r²SCAN+rVV10 run on amorphous SiO₂ surface with 4.1 fluorine atoms per square nanometer, etch step (*O)SiF3 + NF3(g) → *ONF2 + SiF4(g) (NF3 breaking the last Si-O back bond; once the site has reacted with 1 HF), at the Si that starts bonded to F at 1.56, F at 1.57, F at 1.57 and O at 1.61 Å, whose 1.61 Å bond breaks, 1.45 nm² cell (remark: not checked against measurements; one patch of a glass that a learned potential made; one site of one small amorphous model; the surface is metastable, as it has a lower form) finished: adsorption energy of the pre-reaction complex (negative if exothermic) = -0.21 eV, ΔE_rxn with reactants and products at infinite separation = -0.16 eV, reaction energy from separated reactants to separated products at the most favorable site found = -0.34 eV, final-state energy relative to the separated reactants (products still adsorbed) = -0.53 eV